Computed values

When ordered Ta₀.₂₅Nb₀.₇₅N (space group C2, #5) is calculated with r²SCAN, the energy relative to the composition-weighted average of NbN and TaN in their I41md forms is -2.657 meV atom⁻¹.
We ran rSCAN on ordered Ta₀.₅Nb₀.₅N (space group Pc, #7) and found that its energy relative to the composition-weighted average of NbN and TaN in their I41md forms is -0.923 meV atom⁻¹.